Computed values

crystal & symmetry & method & remark & bulk over shear modulus & longitudinal sound speed [km/s] & transverse sound speed [km/s] & mean sound speed [km/s] & Debye temperature [K] & minimum lattice thermal conductivity [W/(m K)] \\
\hline
Au$_5$Ba$_6$ & Immm, #71 & r2SCAN & metallic, and in good metals electrons carry most of the heat & 2.42 & 2.45 & 1.27 & 1.42 & 129 & 0.26 \\
ordered AgAlTe$_{1.5}$Se$_{0.5}$ & C2, #5 & r²SCAN+rVV10 & - & 3.09 & 3.75 & 1.78 & 2.01 & 195 & 0.43 \\
InCdYCl$_6$ & P-31c, #163 & r²SCAN+rVV10 & - & 3.24 & 2.94 & 1.37 & 1.55 & 148 & 0.33 \\
Ir$_2$ZnBa$_3$O$_9$ & P6$_3$/mmc, #194 & r2SCAN & - & 2.55 & 4.82 & 2.45 & 2.74 & 342 & 0.95 \\
TiSe & P-6m2, #187 & r2SCAN & metallic, and in good metals electrons carry most of the heat & 1.44 & 6.21 & 3.73 & 4.13 & 477 & 1.1 \\
CaS$_2$O$_6$ & R3, #146 & r²SCAN+rVV10 & - & 2.17 & 3.09 & 1.65 & 1.84 & 215 & 0.55 \\
Mn$_3$Si & I4/mmm, #139 & r2SCAN & metallic, and in good metals electrons carry most of the heat & 1.49 & 6.54 & 3.89 & 4.31 & 560 & 1.5 \\
Zr4Ir7Ga6 & Im-3m & r2SCAN & metallic, and in good metals electrons carry most of the heat & 2.04 & 5.12 & 2.79 & 3.11 & 366 & 0.93 \\
AlGa$_2$AuLa & Imm2, #44 & r2SCAN & metallic, and in good metals electrons carry most of the heat & 1.88 & 4.38 & 2.44 & 2.72 & 295 & 0.69 \\
CuLaSrSi$_3$ & Fmmm, #69 & r2SCAN & metallic, and in good metals electrons carry most of the heat & 1.34 & 5.78 & 3.54 & 3.90 & 416 & 0.91 \\
CaPb2O2Br2 & C2/m & r²SCAN+rVV10 & - & 1.95 & 2.79 & 1.54 & 1.72 & 178 & 0.39 \\
Sc4Mg5Ag & P4/mmm & r2SCAN & metallic, and in good metals electrons carry most of the heat & 1.89 & 5.48 & 3.06 & 3.40 & 360 & 0.82 \\
RuSmAsO & P4/nmm, #129 & r2SCAN & metallic, and in good metals electrons carry most of the heat & 2.14 & 4.68 & 2.51 & 2.80 & 324 & 0.82 \\
ZnCa$_2$SbP & P2$_1$/m, #11 & r²SCAN+rVV10 & - & 1.86 & 4.33 & 2.42 & 2.70 & 270 & 0.58 \\
α-V$_2$Cu$_3$O$_8$ & P-1, #2 & r2SCAN & - & 1.94 & 4.97 & 2.75 & 3.06 & 399 & 1.1 \\
Sc3HfC2Se2 & P3m1 & r2SCAN & metallic, and in good metals electrons carry most of the heat & 1.37 & 6.45 & 3.93 & 4.34 & 510 & 1.2 \\
YCu3S3 & P-31m & r2SCAN & - & 2.26 & 5.19 & 2.74 & 3.06 & 352 & 0.88 \\
CuLa$_2$Si$_3$ & Fmmm, #69 & r2SCAN & metallic, and in good metals electrons carry most of the heat & 1.36 & 5.81 & 3.54 & 3.91 & 419 & 0.93 \\
Zn$_{16}$AgSc$_2$ & R3m, #160 & r2SCAN & metallic, and in good metals electrons carry most of the heat & 1.88 & 4.85 & 2.70 & 3.01 & 363 & 0.94 \\
Mn$_6$NbGe$_6$ & P6/mmm, #191 & r2SCAN & metallic, and in good metals electrons carry most of the heat & 1.42 & 6.06 & 3.65 & 4.04 & 500 & 1.3 \\
Al$_2$Au$_3$Mg$_3$ & P6$_3$/mcm, #193 & r2SCAN & metallic, and in good metals electrons carry most of the heat & 2.28 & 4.20 & 2.21 & 2.47 & 282 & 0.70 \\
Ga$_2$Cu$_3$Y$_2$ & C2/m, #12 & r2SCAN & metallic, and in good metals electrons carry most of the heat & 2.15 & 4.66 & 2.50 & 2.79 & 318 & 0.79 \\
Al$_5$Zn$_{12}$Y$_2$ & R-3m, #166 & r2SCAN & metallic, and in good metals electrons carry most of the heat & 2.42 & 4.83 & 2.49 & 2.79 & 329 & 0.86 \\
Cr$_2$NbP & Cmcm, #63 & r2SCAN & metallic, and in good metals electrons carry most of the heat & 1.59 & 6.35 & 3.71 & 4.12 & 510 & 1.3 \\